When the etch step *OH + *OH → *O + H2O(g) (H2O forming from OH and a neighbouring OH; once the site has reacted with 2 HCl) on bare bixbyite In₂O₃(111) slab (simulation cell of 1.78 nm²) is calculated with HSE06-D3(BJ)//r2SCAN+rVV10 (remark: not checked against measurements; other bonds change too; the initial surface may have a lower form), the reaction energy (to the separated products, at the best site found) is 2.07 eV.
We ran DFT-r2SCAN on an O atom (bonded to 3 Ga; 1.99 Å from the defect) at interstitial H (charge +1; as a hydroxyl; nearest metals Ga at 2.4 Å, Ga at 2.4 Å, Ga at 2.8 Å, Zn at 3.0 Å and Ga at 3.1 Å) in In-Ga-Zn oxide (amorphous, 1:4:1 metal atomic ratio) (remark: such values missed their lab check; a learned potential made the glass) and found that its ¹⁷O quadrupolar coupling constant C_Q is 3.61 MHz and its ηQ is 0.54.
When the etch step *Al + *OH + HF(g) + NH3(g) → *Al-F + H2O(g) + NH3(g) (HF turning OH into H2O, with NH3 as the proton's relay) on OH/H-terminated AlN(101̄0) (one OH per surface Al, one H per surface N) (simulation cell of 0.93 nm²) is calculated with r2SCAN+rVV10 (remark: the surface is metastable, as it has a lower form), the interatomic distance between the newly bonded Al and F atoms in the product is 1.68 Å.
When randomly placed Hf atoms on Ti sites in TiSi2 (Fddd) (6.2 per 100 lattice sites, or 19% of the Ti sites) is calculated with DFT-PBEsol, the root-mean-square displacement of atoms from their ideal lattice positions is 0.04 Å and the max. principal strain vs. ideal crystal of equal volume, any cell, ±2 % points is 0.2 %.
We ran r2SCAN-D4/SMD//B3LYP-D4 on the oxidation by aqueous H₂O₂ plus NH₃ of the Si-Si back bond of SiH(OH)-Si on an edge of an H-capped Si10 cluster ((100) model) (stepwise oxidation mechanism, with 3 additional explicit waters, etchant as a preformed complex at 1 M) (remark: this method missed its lab check) and found that its maximum Gibbs energy rise from the reactants or any minimum to a later transition state at 25 °C is 39.1 kJ/mol and its log10 of the pseudo-first-order Eyring rate constant per bond in s⁻¹ at 25 °C and 1 mol/L preassociated etchant is 5.9.
When Bi-site Nb in rhombohedral bismuth selenide (R3̄m) is calculated with DFT-HSE06 (remark: this method missed its lab check on levels), the emission linewidth at 300 K for hole capture by the +1 charge state is 0.26 eV.
When (100) cleavage through a layer of substitutional Cl on N sites in titanium nitride (Fm3̄m) (2.79 Cl/nm² (1 per 4 in-plane primitive cells), charge-neutral cell, cleaved between planes 2.12 Å apart, Ti and N in the outermost layer of both faces) is calculated with DFT-r2SCAN, the cleavage stress σ at an opening of 0.25 Å (unrelaxed) is 24.2 GPa, the cleavage stress σ at an opening of 0.37 Å (unrelaxed) is 26.1 GPa, the cleavage stress σ at an opening of 0.45 Å (unrelaxed) is 25.7 GPa, the cleavage stress σ at an opening of 0.65 Å (unrelaxed) is 21.6 GPa, the cleavage stress σ at an opening of 0.9 Å (unrelaxed) is 15.1 GPa and the cleavage stress σ at an opening of 1.4 Å (unrelaxed) is 6.63 GPa.
We ran DFT-r2SCAN on an In atom (bonded to 5 O; 2.65 Å from the defect) at interstitial H (charge -1; as a hydroxyl; nearest metals Zn at 2.2 Å, In at 2.4 Å, In at 2.5 Å, In at 2.7 Å and In at 3.1 Å) in indium zinc oxide (amorphous, 5 In per 1 Zn) (remark: not checked against measurements; a learned potential made the glass; the structure isn't a minimum in HSE06; it may ionize in a larger cell; metals trap two of the electrons, and in HSE06 such forms are almost never as stable as charge +1; includes a lasting rearrangement of the glass; without the cell's charged background, about 0.2 eV higher per unit of positive charge; with the core hole its sign may differ) and found that its initial-state In 1s core-level binding energy shift relative to the In average in the defect-free film is 0.39 eV and its change in the atom's initial-state In 1s binding energy on introducing the defect is 0.53 eV.
When an ordered monolayer of the aminosilane C10H17NSi (O-H* + R-SiMe2(NMe2) → O-SiMe2R* + HNMe2, R = phenyl) on hydroxylated monoclinic ZrO₂(1̄11) surface carrying 4.5 bridging OH per nm² (surface density 2.25 molecules per nm², 1 in each cell) is calculated with r2SCAN+rVV10 on rev-vdW-DF2 geometries (remark: not checked against measurements), the reaction energy per molecule relative to the uncoated surface and gas-phase molecules (negative = favorable) is -1.34 eV.
We ran r2SCAN+rVV10 on one Pt atom on free-standing single-layer 1H-MoS₂ with 2 S vacancies at nearest separation across the two faces, at +6% (tensile) biaxial strain (remark: this method missed its lab check) and found that its energy of the lowest-energy site referenced to the adatom on the pristine sheet is -3.73 eV and its transition-state energy of through-layer migration, adatom on the pristine layer as reference is -3.72 eV.
We ran RPBE//r2SCAN+rVV10 on the etch step *TiF + HF(g) → *TiF-F + H (on 1 O) (HF splitting its H-F bond) on surface-fluorinated rutile TiO₂(110) with F coverages of 5.2 nm⁻² (terminal) and 5.2 nm⁻² (bridging) (surface area of 1.15 nm² per cell) (remark: not checked against measurements; an adsorbed atom ends beneath the surface; other bonds change too; sensitive to the slab's thickness; the surface is metastable, as it has a lower form) and found that its ΔE of the same dissociation (separated reactants → most stable product found, not necessarily bonded as written) is 0.00 eV.
We ran scalar-relativistic Hartree-Fock on a free pair of neutral lutetium and tantalum atoms (most stable electronic state found, E = 0 for the dissociated atoms) (remark: not checked against measurements) and found that its interatomic potential energy U(r) at r = 0.4 Å is 9846.0 eV, its interatomic potential energy U(r) at r = 0.45 Å is 6835.4 eV, its interatomic potential energy U(r) at r = 0.5 Å is 4835.0 eV, its interatomic potential energy U(r) at r = 0.6 Å is 2472.4 eV, its interatomic potential energy U(r) at r = 0.7 Å is 1318.3 eV and its interatomic potential energy U(r) at r = 0.8 Å is 744.4 eV.
We ran r2SCAN+rVV10//rev-vdW-DF2 on the reaction Ru(PhEt)(chd)(g) + 37/3 O3(g) → Ru(s) + 14 CO2(g) + 9 H2O(g) (PhEt: ethylbenzene, chd: 1,3-cyclohexadiene) (remark: this method missed its lab check, putting depositions too far uphill) and found that its E_elec(products) − E_elec(reactants) is -98.30 eV, its reaction Gibbs energy at 200 °C with all gaseous species at partial pressures of 1 bar is -104.35 eV, its reaction Gibbs energy at 300 °C with all gaseous species at partial pressures of 1 bar is -105.72 eV and its reaction Gibbs energy at 400 °C with all gaseous species at partial pressures of 1 bar is -107.07 eV.
We ran rev-vdW-DF2 on SiH₃N(CH₃)₂ adsorbate on the Si-terminated (011) surface of IrSi (axis setting b < a < c) precovered with 7.6 Cl atoms per nm² (in-plane cell area 1.57 nm²) (remark: this method missed its lab check on clean surfaces; it may split as it lands; a pose with a barely broken bond is lower; an adsorbed state may be short-lived; it binds differently on the clean surface) and found that its shift in adsorption energy vs. the clean surface (positive if weaker) is 1.04 eV.
When a C atom (bonded to 3 H and N; one of 4 alike) of intact adsorbed Mo(NtBu)2(NMe2)2 on a-Al₂O₃ (7.2 OH/nm²) (at a coverage of 0.45/nm²) is calculated with PBEsol ΔSCF on r2SCAN+rVV10 geometries (remark: not checked against measurements; one small patch, and a learned potential made the glass; the surface is metastable, as it has a lower form; at best metastable, as a reacted form is lower; a bond of the surface opens), the C 1s core-level shift (CLS) vs. C bonded to 3 H and N in gas-phase Mo(NtBu)2(NMe2)2 is -0.14 eV.
When N-site F next to Ga-site Cd in gallium nitride (charge 0, spin 1/2, about C1 symmetry, nucleus: N with 4 Ga at 1.95 to 1.96 Å, 1.96 Å from the atom with the most spin) is calculated with r2SCAN on HSE06 geometries (remark: this charge is never the stable one), the ¹⁴N NQCC is 0.18 MHz and the spin-up minus spin-down electron count in the atom's Voronoi cell is 0.030 electrons.
When the reaction Hf(MeCp)(CH3)* → Hf(MeCp)* + CH3* on Si-terminated HfSi(210) (axes b < c < a) is calculated with rev-vdW-DF2 (remark: this method missed its lab check), the energy barrier for the surface reaction from the adsorbed initial state is 1.41 eV.
We ran rev-vdW-DF2 on r2SCAN+rVV10 geometries on graphene (free-standing) with a divacancy whose 4 rim atoms are O instead of C, plus one Cl atom (remark: r2SCAN+rVV10 missed the one such barrier measured; bonds of the sheet break open; the atom probably desorbs more easily than it passes; partly strain, at r2SCAN+rVV10's lattice constant) and found that its energy barrier from its landing spot through the sheet to the opposite side is 2.51 eV.
When an O atom (bonded to 2 In and 1 Zn; to 3 In and 1 Zn without the defect; 2.84 Å from the defect) at an O vacancy (charge +2; the missing O was bonded to 1 In and 2 Zn; nearest metals In at 2.2 Å, Zn at 2.7 Å, Zn at 2.8 Å, Zn at 2.8 Å and Zn at 3.0 Å) in In-Ga-Zn oxide (amorphous, 5:1:6 metal atomic ratio) is calculated with HSE06 on r2SCAN geometries (remark: such values missed their lab check; a learned potential made the glass; includes a lasting rearrangement of the glass), the ¹⁷O quadrupolar coupling constant C_Q is 2.89 MHz.
When Si-site Pd in 4H-silicon carbide (4H polytype, charge -1, spin 3/2, on the hexagonal site of Si, about C3v symmetry, nucleus: C with 3 Si at 1.83 to 1.84 Å and 1 Pd at 2.09 Å, 2.09 Å from the atom with the most spin) is calculated with DFT-HSE06, the isotropic HFCC for ¹³C is 17.7 MHz, the anisotropic ¹³C HFC A_aniso (A∥ = A_iso + 2A_aniso) is 7.86 MHz, the spin-up minus spin-down electron count in the atom's Voronoi cell is 0.294 electrons, the net s-electron spin within the atom's projector augmented-wave sphere is 0.012 electrons and the PAW-sphere p spin population of the atom is 0.142 electrons.
We ran PBEsol ΔSCF on r2SCAN+rVV10 geometries on a C atom (bonded to 3 H and C; one of 6 alike) of intact adsorbed SiH2(NHtBu)2 on bare MgO(100) (coverage 0.71 per nm²) (remark: its lab check passed, but had no case like this) and found that its C 1s core-level binding energy (CLBE, from the surface's pre-adsorption vacuum level, aligned to one measured peak) is 289.32 eV.
We ran r2SCAN+rVV10 on initially bare Si0.5Ge0.5(100), with buckled dimers (p(2×2)), after adsorbing 6.5 HF per nm² (1.23 nm² cell) (remark: a rebuilt layer, which a real surface needn't reach; from a provisional projection; one random arrangement of the alloy) and found that its mean ICOHP of the intact back bonds to Ge, Si after the modification (surface Ge bonded to 1 H of the added atoms) is -5.23 eV.
When the reaction H(g) + NH2* → NH* + H2(g) (abstraction by a radical) at a surface C atom on diamond (110) face with all other surface sites capped by H atoms (H adsorbed on a neighbouring C atom, 1.07 nm² slab cell) is calculated with HSE06-D3(BJ)//r2SCAN+rVV10 (remark: r2SCAN+rVV10 missed its lab check on barriers), the activation energy with respect to the adsorbed reactant is 0.18 eV, the ETS − E(separated reactants) is 0.15 eV, the energy barrier of the reverse surface reaction, from adsorbed products is 0.54 eV and the overall activation energy, largest rise from any state to a later one, with desorption included is 0.18 eV.
We ran DFT-HSE06 on O-site N near the a-Al₂O₃/a-InGaZnO₄ interface (2.7 Å into the amorphous InGaZnO4 from interface 2, at a site bonded to 1 Ga + 2 In + 1 Zn, Fermi level at the VBM of amorphous InGaZnO4, against N2 molecules and O2 molecules) (remark: one site in one model; includes a wider rearrangement of the stack; not checked against measurements) and found that its formation energy of the defect with charge q = +2 is -0.16 eV, its formation energy of the defect with charge q = +1 is 1.94 eV and its formation energy of the defect with charge q = -1 is 5.94 eV.
When Hf on Ge's site in alpha-GeSe (Pnma) is calculated with DD-RSH-CAM (remark: a less sure level), the classical hole capture barrier (q = +1) is 0.59 eV.
When a parallel heterobilayer of CdCl₂ on ZrSe₂ in the AbC CaB stacking (sites labeled bottom to top, uppercase for anions and lowercase for cations, strained to the same lattice parameter) is calculated with rev-vdW-DF2 (remark: not checked against measurements; sensitive to the choice of valence shells), the relative stacking energy (AbC AbC taken as zero) is 66.28 meV per unit cell and the interlayer distance between facing atomic planes is 3.633 Å.
When adsorbed AlF₃ on Al-terminated Ni₂Al₃(101̄1) is calculated with rev-vdW-DF2 (remark: this method missed its lab check), the energy of adsorption (negative = exothermic) is -2.58 eV and the energy of formation from Al(s), HF(g) and H₂(g) is -6.30 eV.
When interstitial Al in diamond cubic Si (Fd-3m) (charge +2, 1 unpaired electron, no free-carrier scattering, 1e20 defects/cm³) is calculated with PBEsol (partly with r2SCAN force constants) + T-matrix and Boltzmann transport (remark: the same calculation in r2SCAN missed its lab check on dopants that give free carriers; leaves out scattering by the defect's spin or reorientation), the decrease in the lattice contribution to the thermal conductivity at 300 K is 30 % and the extra thermal resistivity at T = 300 K is 3.2 m K/kW.
When an N atom (in C4H12NSi; bonded to 2 C and Si, and to Ga of the surface) of reacted SiMe2(NMe2)2 (split into C4H12NSi (on Ga and O) and C2H6N (on Ga)) on clean (010) surface of β-Ga₂O₃ (at a coverage of 0.73/nm²) is calculated with r2SCAN ΔSCF on r2SCAN+rVV10 geometries (remark: its lab check passed, but had no case like this; the surface is metastable, as it has a lower form; other products may be lower), the N 1s core-level binding energy (CLBE, from the surface's pre-adsorption vacuum level, aligned to one measured peak) is 405.41 eV.
We ran HSE06-D3(BJ) on r2SCAN+rVV10 geometries on AbC BaC-stacked ZrSSe on SnSe₂, with ZrSSe ordered S-Zr-Se from the bottom (sites labeled bottom to top, uppercase for anions and lowercase for cations, strained to the same lattice parameter) (remark: not checked against measurements; sensitive to the layer spacing, which this method didn't relax) and found that its ΔE vs. AbC AcB stacking is -16.11 meV per unit cell.
We ran transition-state theory on r2SCAN+rVV10 on a single Al adatom at a B step (with a triangular microfacet) of Mg(0001) (remark: this method missed its lab check on barriers; the adatom is metastable, as it's lower once it enters or rearranges the surface) and found that its hop frequency per pathway along the bottom of the step at 25 °C is 1.7e+08 s⁻¹, its hop frequency per pathway along the bottom of the step at 100 °C is 1.3e+09 s⁻¹, its hop frequency per pathway along the bottom of the step at 250 °C is 1.2e+10 s⁻¹ and its hop frequency per pathway along the bottom of the step at 400 °C is 4.4e+10 s⁻¹.
We ran DFT-r2SCAN on a Ga atom (bonded to 4 O; 2.53 Å from the defect) at interstitial H (charge +1; as a hydroxyl; nearest metals Ga at 2.4 Å, Ga at 2.4 Å, Ga at 2.4 Å, Ga at 2.5 Å and Ga at 2.9 Å) in amorphous Ga-Zn oxide (Ga:Zn = 5:1) (remark: such values missed their lab check; a learned potential made the glass) and found that its nuclear quadrupole coupling constant C_Q of ⁷¹Ga is -8.3 MHz and its ηQ is 0.59.